At the PET-MAD corrected by r2SCAN, by classical dynamics level, Cs2Ag2SnS4 (Pccm) (element: Ag, temperature: 600, vacancies: 0) shows a log₁₀ of the 600 K Ag self-diffusivity D* (defect-free lattice, may be an upper limit) of -5.51 log₁₀ of cm²/s and a log σ$_{ion}$ (or upper bound) for Ag in the ideal lattice from DFT-corrected MLIP MD at T = 600 K of -0.82 S/cm.
At the PET-MAD corrected by r2SCAN+rVV10, by classical dynamics level, Ba$_2$Ag$_6$S$_5$ (P$\bar{1}$, no. 2) (element: Ag, temperature: 600, vacancies: 0) shows a log₁₀ of the 600 K Ag self-diffusivity D* (defect-free lattice, may be an upper limit) of -5.25 log₁₀ of cm²/s, a log σ$_{ion}$ (or upper bound) for Ag in the ideal lattice from DFT-corrected MLIP MD at T = 600 K of -0.28 S/cm and an activation energy for Ag diffusion in the perfect crystal from MD with a DFT-corrected potential of 0.17 eV.